Computed values

| Crystal | Symmetry | Functional | Result |
|---|---|---|---|
| V3O2(BO3) | P21212 | r²SCAN+U | enthalpy of formation -2.47 eV/atom |
| monoclinic AuSbOSe | P21 | DFT (r2SCAN) | CBM effective mass 1.50 m₀ |
| tetragonal RhAcSbO | P4/nmm | DFT (r2SCAN) | electric field gradient Vzz at Ac 16.6 ×10²¹ V/m²; asymmetry parameter of the electric field gradient at Ac 0.00; electric field gradient Vzz at Rh 0.94 ×10²¹ V/m²; asymmetry parameter of the electric field gradient at Rh 0.00; electric field gradient Vzz at Sb -4.61 ×10²¹ V/m²; asymmetry parameter of the electric field gradient at Sb 0.00 |
| orthorhombic NiTmGe3 | Cmmm | DFT (r2SCAN) | spectral reflectance R(λ) at 450 nm 51 %; spectral reflectance R(λ) at 550 nm 54 %; spectral reflectance R(λ) at 633 nm 57 %; spectral reflectance R(λ) at 650 nm 57 % |
| monoclinic USr3O6 | P21/c | r²SCAN + spin-orbit coupling | valence-band spin splitting 0.00 meV; spin-splitting parameter α of the valence band 0.00 eV Å; SOC-induced conduction-band spin splitting 0.00 meV; coefficient α of the linear-in-k spin splitting in the conduction band 0.00 eV Å |
| orthorhombic CuRhSc2 | Pmma | DFT (r2SCAN) | position of the reflectivity dip 410 nm; dip reflectivity R_dip 29 % |
| trigonal RhCoKF6 | P312 | r²SCAN+U | magnetic moment at the Co site 2.65 μ_B |
| MgRhCu2 | I-4m2 | DFT (r2SCAN) | spectral reflectance R(λ) at 450 nm 55 %; spectral reflectance R(λ) at 550 nm 53 %; spectral reflectance R(λ) at 633 nm 57 %; spectral reflectance R(λ) at 650 nm 58 % |
| triclinic BeNaBO3 | P-1 | DFT (r2SCAN) | enthalpy of formation -2.60 eV/atom |
| triclinic C11H11N3O2S | P-1 | r²SCAN+rVV10 | elastic stiffness C45 0.7 GPa; elastic stiffness C46 -0.2 GPa; elastic stiffness C56 1.5 GPa |
| tetragonal SrBaS2 | P4/nmm | hybrid DFT (HSE06) | computed smallest direct band-gap energy Eg,dir 3.17 eV; computed Eg (with SOC) 3.13 eV |
| monoclinic AuPdSe4 | C2/m | DFT (r2SCAN) | density of states at the Fermi energy including spin-orbit interaction 0.35 per eV per atom |